Relaxed structures from a DFT study of Ni on Bi's site in BiSbTe3 (P2/m)

They can include metastable forms and reference structures, such as a clean host or a free molecule. Learned potentials proposed many of the starting structures, and made any amorphous part.

A periodic cell (9 Bi, 1 Ni, 10 Sb and 30 Te atoms, charge +1), relaxed in HSE06:
50
Lattice="-7.5259 8.6777 0.0044 5.0161 4.3389 10.3884 2.5098 8.6777 -10.3928" pbc="T T T"
Sb 1.314 10.808 -8.415
Bi -2.466 13.071 -8.353
Te -3.556 15.619 -7.071
Te 0.139 8.657 -6.743
Te 0.153 12.97 -6.703
Te -1.18 6.509 -3.72
Te -1.195 10.833 -3.716
Te 2.461 12.99 -3.655
Te 2.458 8.674 -3.627
Te -5.096 13.048 -3.63
Te -1.199 15.125 -3.65
Bi -2.481 8.667 -2.017
Sb -6.296 10.849 -1.987
Sb 1.26 10.798 -1.976
Bi -2.489 12.998 -2.019
Sb 1.288 15.117 -1.951
Sb 1.258 6.499 -1.936
Bi 5.068 12.964 -1.934
Bi -2.49 17.322 -1.938
Te -0.03 4.345 -0.027
Te -7.402 8.668 0.037
Te 0.018 8.679 0.024
Te 3.775 10.852 0.02
Te -3.749 15.169 0.031
Te 3.782 15.169 0.021
Te 0.048 17.331 0.035
Te 0.001 12.983 0.054
Te -3.911 10.58 0.224
Te -3.899 6.782 0.253
Ni -4.992 8.667 1.715
Sb 6.32 10.885 1.942
Bi 2.511 4.297 1.99
Sb -1.277 6.49 2.021
Sb -1.287 10.849 2.003
Sb -1.219 15.21 2.044
Bi 2.478 8.655 2.108
Bi 2.473 13.033 2.089
Te 1.468 1.742 3.324
Te -2.92 8.639 3.325
Te 5.165 8.706 3.675
Te -2.451 12.989 3.667
Te 1.187 6.468 3.773
Te 1.166 10.813 3.787
Te 1.204 15.217 3.78
Te 3.806 6.522 6.671
Te -0.139 8.638 6.725
Te -3.628 10.809 6.744
Te -0.098 13.024 6.746
Bi 2.533 8.646 8.303
Sb -1.248 10.823 8.441

A periodic cell (9 Bi, 1 Ni, 10 Sb and 30 Te atoms, charge +1), relaxed in HSE06 with forces of up to 0.12 eV/Å left:
50
Lattice="-7.5259 8.6777 0.0044 5.0161 4.3389 10.3884 2.5098 8.6777 -10.3928" pbc="T T T"
Sb 1.331 10.817 -8.424
Bi -2.479 13.074 -8.369
Te -3.612 15.531 -6.998
Te 0.127 8.679 -6.737
Te 0.129 12.986 -6.7
Te -1.184 6.509 -3.727
Te 2.439 8.663 -3.66
Te -1.191 10.84 -3.727
Te 2.426 12.982 -3.674
Te -1.216 15.128 -3.665
Te -5.093 13.033 -3.649
Sb 1.257 6.484 -1.964
Bi -2.485 8.664 -2.032
Sb 1.258 10.783 -1.985
Sb -6.296 10.858 -1.984
Bi -2.487 12.987 -1.997
Bi 5.062 12.97 -1.973
Sb 1.272 15.11 -1.95
Bi -2.501 17.326 -1.973
Te 0.005 4.316 -0.05
Te -7.477 8.661 0.001
Te 0.018 8.664 0.024
Te 3.757 10.839 0.003
Te 0.011 13.005 0.019
Te -3.752 15.164 0.023
Te 3.752 15.182 -0.001
Te 0.021 17.34 0.028
Te -3.865 6.716 0.194
Te -3.868 10.635 0.177
Ni -4.913 8.67 1.804
Bi 2.489 4.288 1.995
Sb 6.346 10.915 1.95
Sb -1.232 15.198 2.044
Sb -1.281 6.543 2.072
Bi 2.489 8.664 2.113
Sb -1.273 10.813 2.056
Bi 2.474 13.033 2.071
Te 1.397 1.813 3.393
Te -2.661 8.659 3.524
Te 5.156 8.695 3.684
Te -2.457 12.968 3.688
Te 1.181 6.467 3.791
Te 1.189 10.82 3.798
Te 1.199 15.205 3.769
Te 3.807 6.537 6.656
Te -0.112 8.653 6.727
Te -3.676 10.814 6.685
Te -0.091 13.019 6.726
Bi 2.515 8.654 8.331
Sb -1.27 10.825 8.397

A periodic cell (9 Bi, 1 Ni, 10 Sb and 30 Te atoms, charge -1), relaxed in HSE06 with forces of up to 0.18 eV/Å left:
50
Lattice="-7.5259 8.6777 0.0044 5.0161 4.3389 10.3884 2.5098 8.6777 -10.3928" pbc="T T T"
Sb 1.348 10.822 -8.471
Bi -2.457 13.125 -8.393
Te -3.572 15.617 -7.076
Te 0.127 8.684 -6.77
Te 0.126 12.984 -6.738
Te -1.213 6.513 -3.724
Te 2.409 8.683 -3.652
Te -1.256 10.828 -3.702
Te 2.361 12.987 -3.681
Te -1.27 15.107 -3.66
Te -5.116 13.035 -3.623
Sb 1.238 6.51 -1.973
Bi -2.522 8.663 -1.998
Sb 1.249 10.843 -1.979
Bi -2.501 12.975 -1.974
Bi 5.074 12.983 -1.971
Sb 1.266 15.113 -1.966
Bi -2.512 17.327 -1.977
Sb -6.296 10.876 -1.935
Te -0.012 4.323 -0.056
Te 3.749 6.505 0.013
Te -0.006 8.672 0.027
Te 3.722 10.85 -0.014
Te 0.002 13.01 0.001
Te 3.728 15.199 -0.033
Te -0.001 17.328 0.019
Te -3.953 6.816 0.249
Te -3.931 10.565 0.211
Ni -4.864 8.691 1.854
Sb 6.373 10.931 1.916
Bi 2.499 4.269 1.982
Bi 2.493 13.057 2.039
Sb -1.222 15.221 2.016
Sb -1.271 6.583 2.064
Bi 2.5 8.669 2.055
Sb -1.264 10.798 2.087
Te 1.438 1.769 3.322
Te -2.546 8.665 3.582
Te 5.158 8.706 3.646
Te 1.192 6.472 3.749
Te -2.467 12.969 3.677
Te 1.19 15.222 3.737
Te 1.215 10.852 3.756
Te 3.778 6.551 6.659
Te -0.121 8.664 6.707
Te -3.705 10.808 6.674
Te -0.108 13.012 6.743
Bi 2.496 8.649 8.312
Sb -1.271 10.835 8.393
Te 4.961 4.326 10.304

A periodic cell (9 Bi, 1 Ni, 10 Sb and 30 Te atoms, charge -1, net moment 2 μB), relaxed in HSE06:
50
Lattice="-7.5259 8.6777 0.0044 5.0161 4.3389 10.3884 2.5098 8.6777 -10.3928" pbc="T T T"
Sb 1.351 10.839 -8.423
Bi -2.477 13.102 -8.385
Te -3.654 15.456 -6.959
Te 0.121 8.683 -6.757
Te 0.115 13.008 -6.728
Te -1.21 6.508 -3.71
Te 2.425 8.678 -3.654
Te -1.239 10.833 -3.715
Te -1.248 15.12 -3.66
Te -5.111 13.026 -3.63
Te 2.453 12.988 -3.641
Sb 1.242 6.516 -1.965
Bi -2.506 8.669 -2.015
Sb 1.258 10.837 -1.985
Sb -6.305 10.879 -1.955
Bi -2.522 12.961 -1.973
Sb 1.255 15.118 -1.953
Bi -2.497 17.322 -1.979
Bi 5.092 12.99 -1.949
Te 0.006 4.328 -0.043
Te 3.761 6.505 0.002
Te -7.449 8.668 0.042
Te 0 8.665 0.003
Te 3.731 10.846 -0.017
Te 0.009 13.011 -0.009
Te 3.736 15.173 -0.034
Te -0.002 17.322 0.019
Te -3.886 6.671 0.112
Te -3.863 10.689 0.114
Ni -4.947 8.681 1.826
Sb 6.371 10.912 1.947
Bi 2.491 4.287 2.013
Sb -1.286 6.561 2.002
Bi 2.495 8.676 2.046
Sb -1.286 10.828 2.027
Bi 2.49 13.049 2.024
Sb -1.216 15.23 2.004
Te -2.697 8.669 3.426
Te 1.356 1.916 3.45
Te 1.167 6.494 3.727
Te 5.138 8.683 3.651
Te 1.19 10.836 3.732
Te -2.449 12.962 3.675
Te 1.202 15.219 3.729
Te 3.778 6.537 6.704
Te -0.108 8.677 6.735
Te -3.706 10.827 6.693
Te -0.098 13.014 6.73
Bi 2.486 8.691 8.373
Sb -1.261 10.843 8.375

A periodic cell (9 Bi, 1 Ni, 10 Sb and 30 Te atoms, net moment 1 μB), relaxed in DD-RSH-CAM:
50
Lattice="-7.5259 8.6777 0.0044 5.0161 4.3389 10.3884 2.5098 8.6777 -10.3928" pbc="T T T"
Sb 1.347 10.838 -8.398
Bi -2.494 13.07 -8.333
Te -3.683 15.379 -6.861
Te 0.137 8.673 -6.711
Te 0.121 12.993 -6.683
Te -1.2 6.505 -3.753
Te -1.22 10.836 -3.752
Te 2.433 8.67 -3.684
Te -5.103 13.029 -3.667
Te 2.442 12.977 -3.688
Te -1.23 15.136 -3.703
Sb 1.249 6.488 -1.985
Bi -2.496 8.661 -2.034
Sb 1.262 10.816 -1.995
Sb -6.292 10.854 -1.986
Bi -2.502 12.965 -1.994
Bi 5.07 12.979 -1.985
Sb 1.266 15.117 -1.971
Bi -2.488 17.319 -1.993
Te 0.018 4.313 -0.037
Te -7.47 8.66 0.025
Te 0.009 8.662 0.016
Te 3.739 10.833 -0.005
Te 0.016 13.012 0.005
Te -3.749 15.177 0.009
Te 3.751 15.164 -0.026
Te 0.021 17.33 0.018
Te -3.848 6.637 0.125
Te -3.825 10.713 0.107
Ni -4.955 8.671 1.886
Bi 2.482 4.288 2.042
Sb -1.271 6.552 2.047
Sb -1.268 10.814 2.041
Sb 6.368 10.888 1.981
Sb -1.23 15.196 2.026
Bi 2.501 8.67 2.088
Bi 2.501 13.03 2.057
Te 1.337 1.958 3.537
Te -2.597 8.662 3.538
Te 5.143 8.672 3.694
Te -2.44 12.965 3.711
Te 1.193 6.473 3.793
Te 1.209 10.826 3.789
Te 1.211 15.195 3.778
Te -3.691 10.821 6.647
Te 3.793 6.521 6.654
Te -0.089 8.672 6.709
Te -0.086 13.018 6.694
Bi 2.499 8.675 8.355
Sb -1.259 10.83 8.378

A periodic cell (9 Bi, 1 Ni, 10 Sb and 30 Te atoms, charge -2, net moment 1 μB), relaxed in DD-RSH-CAM with forces of up to 0.19 eV/Å left:
50
Lattice="-7.5259 8.6777 0.0044 5.0161 4.3389 10.3884 2.5098 8.6777 -10.3928" pbc="T T T"
Sb 1.355 10.86 -8.403
Bi -2.5 13.113 -8.36
Te -3.718 15.373 -6.847
Te 0.126 8.687 -6.731
Te 0.091 13.016 -6.706
Te -1.254 10.839 -3.754
Te -1.222 6.51 -3.745
Te 2.41 8.687 -3.703
Te -5.126 13.031 -3.675
Te 2.418 12.989 -3.691
Te -1.246 15.136 -3.716
Sb 1.234 6.509 -1.998
Bi -2.526 8.678 -2.023
Sb -6.317 10.874 -1.984
Sb 1.269 10.858 -2.001
Bi 5.122 13.015 -1.952
Sb 1.25 15.117 -2.001
Bi -2.49 17.314 -2.033
Bi -2.552 12.926 -1.95
Te 0.007 4.33 -0.049
Te 3.755 6.513 -0.016
Te -3.854 6.608 0.043
Te -7.492 8.671 0.009
Te -0.01 8.668 0
Te 3.717 10.847 -0.028
Te 0.007 13.023 -0.027
Te 3.734 15.183 -0.044
Te -0.011 17.336 0.006
Te -3.818 10.748 0.055
Bi 2.464 4.286 2.034
Sb -1.278 6.584 2.018
Bi 2.503 8.688 2.034
Sb -1.283 10.812 2.012
Sb 6.381 10.896 1.97
Bi 2.511 13.04 2.012
Sb -1.233 15.206 1.991
Ni -4.849 8.7 2.126
Te 1.291 2.021 3.58
Te -2.534 8.682 3.555
Te 1.181 6.502 3.747
Te 5.128 8.669 3.666
Te 1.213 10.851 3.738
Te -2.451 12.963 3.686
Te 1.196 15.21 3.736
Te -3.719 10.836 6.633
Te 3.78 6.537 6.668
Te -0.104 8.689 6.695
Te -0.107 13.018 6.695
Bi 2.44 8.733 8.411
Sb -1.264 10.842 8.375

A periodic cell (9 Bi, 1 Ni, 10 Sb and 30 Te atoms, charge -2, net moment 1 μB), relaxed in DD-RSH-CAM with forces of up to 0.11 eV/Å left:
50
Lattice="-7.5259 8.6777 0.0044 5.0161 4.3389 10.3884 2.5098 8.6777 -10.3928" pbc="T T T"
Sb 1.346 10.857 -8.425
Bi -2.495 13.095 -8.363
Te -3.674 15.425 -6.879
Te 0.112 8.665 -6.742
Te 0.119 12.992 -6.729
Te -1.214 6.506 -3.732
Te 2.437 8.712 -3.683
Te -1.209 10.841 -3.74
Te 2.459 13.025 -3.663
Te -5.106 13.056 -3.663
Te -1.223 15.129 -3.691
Sb 1.233 6.488 -1.985
Bi -2.516 8.68 -2.013
Sb -6.315 10.849 -1.968
Sb 1.258 10.825 -1.997
Bi -2.523 12.969 -1.984
Bi 5.057 13 -1.972
Sb 1.254 15.141 -1.96
Bi -2.503 17.331 -2.015
Te -0.001 4.346 -0.034
Te 3.756 6.499 0
Te -7.439 8.681 0.034
Te -0.001 8.678 -0.004
Te 3.756 10.84 0.003
Te -0.003 13.001 0
Te 3.761 15.188 -0.001
Te 0.007 17.343 0.012
Te -3.848 6.629 0.063
Te -3.847 10.719 0.09
Ni -4.987 8.698 1.922
Bi 2.49 4.298 2.035
Sb -1.288 6.557 1.966
Sb -1.298 10.826 1.98
Sb 6.369 10.911 1.955
Bi 2.497 13.031 2.037
Sb -1.229 15.219 1.995
Bi 2.489 8.678 2.054
Te 1.326 1.975 3.534
Te -2.651 8.66 3.472
Te 1.157 6.494 3.738
Te 5.132 8.673 3.653
Te 1.178 10.84 3.743
Te -2.439 12.974 3.673
Te 1.206 15.223 3.746
Te 3.776 6.536 6.685
Te -0.121 8.69 6.732
Te -3.713 10.839 6.668
Te -0.102 13.038 6.717
Bi 2.469 8.708 8.388
Sb -1.276 10.848 8.406

A periodic cell (9 Bi, 1 Ni, 10 Sb and 30 Te atoms, charge -3), relaxed in DD-RSH-CAM with forces of up to 0.21 eV/Å left:
50
Lattice="-7.5259 8.6777 0.0044 5.0161 4.3389 10.3884 2.5098 8.6777 -10.3928" pbc="T T T"
Bi -2.454 13.164 -8.361
Sb 1.461 10.801 -8.326
Ni 3.073 8.764 -8.081
Te 0.124 8.697 -6.683
Te -3.682 15.374 -6.729
Te 3.794 10.758 -6.638
Te 0.014 13.169 -6.604
Te -1.218 10.848 -3.765
Te -1.185 6.483 -3.749
Te 2.447 8.71 -3.674
Te 2.415 12.992 -3.668
Te -5.096 13.059 -3.721
Te -1.187 15.195 -3.715
Bi -2.478 8.673 -2.052
Sb 1.258 6.473 -1.995
Sb -6.297 10.874 -2.011
Bi -2.544 12.93 -1.975
Bi 5.056 13.01 -2.022
Sb 1.28 15.164 -1.954
Bi -2.454 17.306 -2.034
Sb 1.296 10.842 -1.942
Te 0.062 4.311 -0.08
Te -3.776 6.527 -0.053
Te 0.021 8.653 -0.018
Te -3.729 10.804 -0.028
Te 3.732 10.858 0.002
Te 0.039 13.044 -0.043
Te -3.753 15.168 0.003
Te 3.76 15.191 -0.027
Te 0.028 17.34 -0.018
Bi 2.496 4.231 1.989
Bi 2.534 8.668 2.04
Sb -1.282 10.765 2.002
Bi 2.494 13.028 1.991
Sb -1.237 15.227 2.023
Sb -1.282 6.573 2.109
Sb 6.475 10.978 2.074
Te -2.442 8.701 3.598
Te 1.221 6.447 3.723
Te 5.088 8.571 3.728
Te 1.263 10.85 3.734
Te -2.436 12.928 3.655
Te 1.217 15.239 3.723
Te 3.823 6.473 6.634
Te -3.694 10.825 6.648
Te -0.032 8.648 6.656
Te -0.06 12.995 6.678
Bi 2.435 8.708 8.424
Sb -1.199 10.797 8.38
Te -2.408 12.992 10.237

A periodic cell (9 Bi, 1 Ni, 10 Sb and 30 Te atoms, charge +1), relaxed in DD-RSH-CAM:
50
Lattice="-7.5259 8.6777 0.0044 5.0161 4.3389 10.3884 2.5098 8.6777 -10.3928" pbc="T T T"
Sb 1.344 10.844 -8.373
Bi -2.496 13.075 -8.329
Te -3.66 15.436 -6.899
Te 0.137 8.674 -6.704
Te 0.129 12.995 -6.668
Te -1.199 6.517 -3.762
Te -1.221 10.845 -3.776
Te 2.437 8.666 -3.695
Te -5.105 13.036 -3.677
Te 2.441 12.972 -3.722
Te -1.242 15.135 -3.714
Sb 1.249 6.485 -1.982
Bi -2.494 8.671 -2.049
Sb 1.266 10.808 -2.018
Sb -6.299 10.856 -2.005
Bi -2.498 12.977 -2.025
Bi 5.08 12.981 -1.981
Sb 1.279 15.098 -2.005
Bi -2.489 17.327 -1.998
Te 0.014 4.309 -0.044
Te 0.017 8.666 0.014
Te 3.729 10.827 -0.017
Te 0.01 13.014 0.013
Te -3.745 15.175 0.009
Te 3.744 15.162 -0.025
Te 0.03 17.341 0.02
Te -3.85 6.675 0.182
Te -3.851 10.659 0.18
Ni -4.934 8.661 1.903
Bi 2.476 4.278 2.039
Sb 6.366 10.894 1.963
Sb -1.233 15.185 2.031
Sb -1.273 6.574 2.079
Bi 2.498 8.665 2.123
Sb -1.279 10.81 2.057
Bi 2.489 13.031 2.082
Te 1.373 1.894 3.509
Te -2.572 8.664 3.6
Te 5.154 8.682 3.697
Te -2.446 12.965 3.713
Te 1.198 6.456 3.821
Te 1.206 10.818 3.821
Te 1.205 15.189 3.796
Te 3.788 6.538 6.641
Te -3.684 10.827 6.639
Te -0.087 8.663 6.683
Te -0.083 13.025 6.682
Bi 2.492 8.674 8.334
Sb -1.272 10.833 8.376
Te -2.494 12.988 10.354

A periodic cell (9 Bi, 1 Ni, 10 Sb and 30 Te atoms, charge +1, net moment 2 μB), relaxed in DD-RSH-CAM:
50
Lattice="-7.5259 8.6777 0.0044 5.0161 4.3389 10.3884 2.5098 8.6777 -10.3928" pbc="T T T"
Sb 1.332 10.848 -8.36
Bi -2.502 13.073 -8.334
Te -3.71 15.361 -6.838
Te 0.13 8.672 -6.699
Te 0.11 12.994 -6.664
Te -1.193 6.514 -3.77
Te -1.219 10.841 -3.781
Te 2.441 8.666 -3.715
Te -5.105 13.015 -3.675
Te 2.455 12.973 -3.703
Te -1.23 15.131 -3.724
Sb 1.248 6.48 -1.998
Bi -2.488 8.665 -2.048
Sb 1.267 10.796 -2.027
Sb -6.294 10.863 -1.983
Bi -2.492 12.971 -2.017
Bi 5.081 12.98 -1.995
Sb 1.273 15.102 -1.991
Bi -2.486 17.317 -2.018
Te 0.023 4.323 -0.038
Te -7.48 8.646 0.017
Te 0.008 8.649 0.018
Te 3.735 10.822 -0.023
Te 0.015 13.004 0.001
Te -3.747 15.175 0.006
Te 3.746 15.163 -0.033
Te 0.02 17.339 0.013
Te -3.843 6.637 0.14
Te -3.821 10.717 0.128
Ni -4.953 8.673 1.932
Bi 2.477 4.289 2.046
Sb -1.28 10.817 2.048
Sb 6.368 10.885 1.972
Sb -1.229 15.192 2.021
Sb -1.282 6.567 2.065
Bi 2.5 8.674 2.11
Bi 2.495 13.026 2.073
Te 1.313 1.968 3.57
Te -2.596 8.668 3.572
Te 5.145 8.664 3.699
Te -2.441 12.974 3.708
Te 1.193 6.474 3.809
Te 1.217 10.828 3.814
Te 1.207 15.181 3.785
Te 3.796 6.54 6.646
Te -3.675 10.825 6.635
Te -0.068 8.677 6.699
Te -0.078 13.028 6.69
Bi 2.506 8.677 8.351
Sb -1.257 10.836 8.371

A periodic cell (9 Bi, 1 Ni, 10 Sb and 30 Te atoms, charge -1), relaxed in DD-RSH-CAM:
50
Lattice="-7.5259 8.6777 0.0044 5.0161 4.3389 10.3884 2.5098 8.6777 -10.3928" pbc="T T T"
Sb 1.343 10.835 -8.439
Bi -2.482 13.099 -8.365
Te -3.656 15.468 -6.94
Te 0.129 8.684 -6.738
Te 0.114 12.987 -6.705
Te -1.207 6.513 -3.749
Te 2.425 8.683 -3.677
Te -1.248 10.834 -3.744
Te -5.105 13.047 -3.656
Te 2.41 12.978 -3.692
Te -1.251 15.128 -3.69
Sb 1.24 6.513 -1.979
Bi -2.512 8.666 -2.025
Sb 1.239 10.835 -1.992
Sb -6.302 10.876 -1.967
Bi -2.513 12.962 -1.977
Bi 5.065 12.984 -1.995
Sb 1.252 15.12 -1.969
Bi -2.501 17.327 -1.987
Te 0.006 4.332 -0.046
Te 3.76 6.504 0.004
Te -0.007 8.669 0.02
Te 3.727 10.853 -0.019
Te 0.001 13.01 -0.001
Te 3.744 15.184 -0.038
Te 0.004 17.324 0.018
Te -3.894 6.694 0.141
Te -3.858 10.685 0.118
Ni -4.955 8.688 1.83
Sb 6.364 10.905 1.949
Bi 2.491 4.291 2.023
Sb -1.271 6.563 2.041
Bi 2.495 13.05 2.039
Sb -1.22 15.215 2.015
Bi 2.499 8.676 2.059
Sb -1.268 10.811 2.061
Te 1.357 1.905 3.464
Te -2.598 8.665 3.542
Te 5.147 8.692 3.673
Te -2.45 12.97 3.707
Te 1.192 6.484 3.77
Te 1.216 10.844 3.77
Te 1.202 15.218 3.759
Te 3.782 6.54 6.654
Te -0.115 8.672 6.708
Te -3.713 10.813 6.651
Te -0.106 13.016 6.708
Bi 2.496 8.68 8.343
Sb -1.268 10.841 8.382
Te -2.493 13.008 10.375

A periodic cell (9 Bi, 1 Ni, 10 Sb and 30 Te atoms, charge -1, net moment 2 μB), relaxed in DD-RSH-CAM:
50
Lattice="-7.5259 8.6777 0.0044 5.0161 4.3389 10.3884 2.5098 8.6777 -10.3928" pbc="T T T"
Sb 1.351 10.846 -8.415
Bi -2.493 13.093 -8.359
Te -3.69 15.396 -6.863
Te 0.121 8.679 -6.734
Te 0.109 13.002 -6.707
Te -1.236 10.839 -3.75
Te -1.212 6.508 -3.746
Te 2.42 8.684 -3.684
Te -5.11 13.038 -3.665
Te 2.443 12.987 -3.678
Te -1.239 15.13 -3.7
Sb 1.239 6.51 -1.983
Bi -2.508 8.67 -2.023
Sb 1.25 10.833 -1.992
Sb -6.3 10.872 -1.972
Bi -2.518 12.969 -1.996
Bi 5.062 12.989 -1.981
Sb 1.255 15.128 -1.964
Bi -2.498 17.322 -2.006
Te 0.005 4.332 -0.043
Te -7.462 8.672 0.031
Te -0.003 8.669 0.005
Te 3.737 10.843 -0.012
Te 0.007 13.012 -0.009
Te -3.762 15.183 0.005
Te 3.746 15.183 -0.021
Te 0.002 17.327 0.011
Te -3.86 6.636 0.09
Te -3.835 10.726 0.09
Ni -4.977 8.679 1.866
Bi 2.481 4.291 2.029
Sb -1.28 6.556 2.015
Sb -1.278 10.826 2.021
Sb 6.366 10.896 1.969
Bi 2.496 13.042 2.035
Sb -1.218 15.212 2.005
Bi 2.492 8.681 2.057
Te 1.324 1.967 3.54
Te -2.631 8.67 3.497
Te 5.134 8.681 3.67
Te -2.446 12.974 3.69
Te 1.18 6.495 3.758
Te 1.201 10.844 3.762
Te 1.209 15.213 3.756
Te 3.779 6.527 6.66
Te -0.11 8.676 6.704
Te -3.711 10.829 6.654
Te -0.094 13.018 6.705
Bi 2.488 8.68 8.35
Sb -1.262 10.841 8.377

A periodic cell (10 Bi, 10 Sb and 30 Te atoms), relaxed in HSE06:
50
Lattice="-7.5259 8.6777 0.0044 5.0161 4.3389 10.3884 2.5098 8.6777 -10.3928" pbc="T T T"
Te 2.497 8.658 -10.362
Sb 1.269 10.858 -8.405
Bi -2.498 13.05 -8.361
Te 0.1 8.68 -6.738
Te 3.705 10.853 -6.669
Te 0.104 13.016 -6.731
Te -3.813 15.197 -6.665
Te -1.198 6.502 -3.708
Te 2.415 8.684 -3.651
Te -1.201 10.832 -3.721
Te -5.121 12.99 -3.652
Te -1.208 15.167 -3.713
Te 2.416 13.025 -3.646
Bi -2.479 8.66 -2.005
Sb -6.29 10.849 -2.007
Sb 1.243 10.836 -1.99
Bi -2.509 12.986 -2.014
Bi 5.035 13.004 -2
Sb 1.23 15.154 -1.973
Bi -2.503 17.342 -2.013
Sb 1.226 6.509 -1.945
Te 0.005 4.336 -0.009
Te -3.763 6.503 0
Te 3.76 6.502 0.004
Te 0.011 8.651 -0.026
Te -3.757 10.841 0.016
Te 3.766 10.845 0.001
Te 0.003 13.018 -0.011
Te 3.763 15.188 -0.001
Te -0.013 17.34 0.031
Bi 2.505 4.352 2.019
Sb -1.235 6.524 1.971
Bi -5.031 8.703 2.041
Bi 2.516 8.695 2.039
Sb -1.265 10.88 2.019
Sb 6.302 10.888 1.957
Bi 2.492 13.039 2.021
Sb -1.224 15.247 1.976
Te 1.199 6.514 3.715
Te -2.408 8.668 3.655
Te 5.112 8.661 3.659
Te 1.212 10.858 3.728
Te -2.421 12.982 3.664
Te 1.204 15.202 3.718
Te 3.814 6.499 6.674
Te -0.092 8.686 6.73
Te -3.719 10.838 6.672
Te -0.098 13.01 6.733
Bi 2.51 8.67 8.39
Sb -1.257 10.834 8.36
